Calculated properties

optB88-vdW on rev-vdW-DF2 geometries predicts that an ordered monolayer of the phosphonic acid C8H19O3P (R-PO(OH)2 → RPO3H* + ½ H2, R = octyl) on bare W(110) (4.04 molecules per nm², 2 per cell) (remark: not checked against measurements; noisy by about 0.05 eV) has a work function of the bare surface of 5.07 eV.
LAK on r2SCAN geometries predicts that a Ga atom (bonded to 4 O at 1.82 to 1.88 Å) in amorphous oxide with a metal composition of In:Ga:Zn = 3:1:2 (defect-free quenched configuration #7) (remark: such values missed their lab check; a learned potential made the glass; the sign means little, as η is near 1) has a ⁷¹Ga NMR quadrupolar coupling parameter C_Q of -12.7 MHz.
HSE06 ΔSCF on r2SCAN geometries predicts that an O atom (neighbours In at 2.13 Å (which has 5 O), Ga at 2.17 Å (5 O), In at 2.21 Å (5 O), In at 2.25 Å (6 O); 2.35 Å from the defect) at an O vacancy (charge +2; the missing O was bonded to 3 In and 1 Zn; nearest metals In at 2.2 Å, In at 2.4 Å, Zn at 2.5 Å, In at 2.5 Å and Zn at 3.1 Å) in amorphous InGaZnO4 (remark: not checked against measurements; a learned potential made the glass; without the cell's charged background, about 0.2 eV higher per unit of positive charge) has an O 1s BE shift vs. mean O BE of the defect-free film of 0.38 eV.
ωB97M-V//ωB97X-D3(BJ) predicts that gaseous ZnEt (name: ethylzinc) has a contribution of zinc 4s atomic orbitals to the molecular orbital that loses an electron on vertical ionization of 48 %, a contribution of carbon 2p atomic orbitals to the molecular orbital that loses an electron on vertical ionization of 30 %, a contribution of carbon 2s atomic orbitals to the molecular orbital that loses an electron on vertical ionization of 5 %, a residual weight of the vertically ionized orbital after projecting out the occupied free-atom shells of 13 % and a r_rms of the orbital vacated on vertical ionisation of 2.0 angstrom.
HISS + transition-state theory with a kT/h prefactor predicts that a regular Al-O bond near the interface of Al2O3 on GaN(0001) (1.6 Å into the amorphous Al2O3 from interface 1, the Ga face, (0001), of GaN against Al2O3, total charge 0, reaction: among the atoms of Al-O + H2, a step that breaks Ga-O, O-Al and H-H and forms Ga-H and O-H) (remark: one path at one site in one model; a more direct path may be much lower; not checked against measurements) has an order of magnitude, log10(k/s⁻¹), of the forward rate with zero-point vibrational energy correction at 125 °C of 1.9, an order of magnitude, log10(k/s⁻¹), of the forward rate with zero-point vibrational energy correction at 400 °C of 6.6, a log10 of the ZPE-corrected reverse rate constant in s⁻¹ at 125 °C of 6.9 and a log10 of the ZPE-corrected reverse rate constant in s⁻¹ at 400 °C of 9.6.
harmonic transition-state theory on rev-vdW-DF2 predicts that loss of one I atom from adsorbed SiICH3 to the surface, forming SiCH3* and I*, on Si-terminated WSi2(112) in the tetragonal phase (remark: this method missed its lab check on barriers; the saddle is mainly another motion than the bond's breaking) has a log10 of the rate constant of the forward reaction in s⁻¹ at 200 °C of 11.1, a log10 of the rate constant of the forward reaction in s⁻¹ at 300 °C of 11.3, a log10 of the rate constant of the forward reaction in s⁻¹ at 400 °C of 11.5 and a log10 of the reverse rate constant in s⁻¹ at 300 °C, per site at unit coverages of 8.6.
HSE predicts that nitrogen vacancy (V_N) in the vicinity of the Si3N4/Si(001) interface (0.3 Å into the amorphous Si3N4 from interface 1, total charge +1, reaction: among the atoms of the N vacancy + H2, a step that breaks H-H and forms Si-H, Si-N and Si-H) (remark: one path at one site in one model; a more direct path may be much lower; not checked against measurements) has a forward activation energy of 0.07 eV and an Ea,rev of 2.32 eV.
B2GP-PLYP-D3(BJ)//ωB97X-D3(BJ) gives dissociative electron capture by gaseous TaH2F2 to give TaHF2 + H⁻ (remark: not checked against measurements; a ground state's spin is unsure) a reaction threshold energy from thermochemistry at 0 K of 2.48 eV.
HSE06 ΔSCF gives an O atom (bonded to 3 Hf at 2.07 to 2.31 Å and 1 Ti at 2.67 Å; bonded to the added Ti; 1.6 Å into the amorphous HfO2 from the interface) at Ti on Hf's site (charge -4; spin moment 2 μB; at the interface) in a stack of HfO2 on SiO2 (both amorphous) (remark: atoms' shifts narrowly missed their lab check; one small model of the interface; the mean of any spin-split line; includes a wider rearrangement of the stack; atoms move off their sites) an O 1s core-level shift relative to the same atom in the defect-free structure of -2.35 eV.
r2SCAN+rVV10 with PBEsol's Born charges and ε∞ gives anatase TiO2 with 4 Al for Ti and 2 O vacancies in 12 formula units (lowest arrangement found, stress-free, space group C2/c, the ideal anatase cell's axes a ≤ b, single domain at 0 K and fixed strain) (remark: this method missed its lab check) a lowest principal static k-value of 13.9, an intermediate principal static relative permittivity of 15.4 and a max. principal static k-value of 19.1.
r2SCAN with HSE06 band edges gives P_{O} in ferroelectric lithium tantalate [R3c] (remark: this method missed its lab check on levels) a zero-phonon line energy E_ZPL for capture of a hole by the defect with charge -1 of 3.72 eV, a dFC (hole capture, initial charge state -1) of 0.96 eV, a ⟨ħω⟩ (h⁺ capture, initial q = -1) of 64 meV, a lower bound to the Huang-Rhys S factor for hole capture at a centre in charge state -1 of 15.0, a classical activation energy for non-radiative capture of a hole by the defect with charge -1 of 2.00 eV and a luminescence band width at 300 K for capture of a hole by the defect with charge -1 of 0.63 eV.
LAK + Landauer transport gives the Ir/Ir via interface, fcc (111) on both sides, with 3.5 B atoms/nm² at the interface (stacking from bottom to top, close-packed rows parallel, leads aligned) (remark: the same calculation in r2SCAN missed its lab check on sharp joins of pure metals; an idealized interface) a specific resistance of 0.148 fΩ m², a 1 − T̄ (T̄ = mean electron transmission probability) of 21.6 % and an areal Landauer conductance of 1.458 ×10¹⁵ S/m².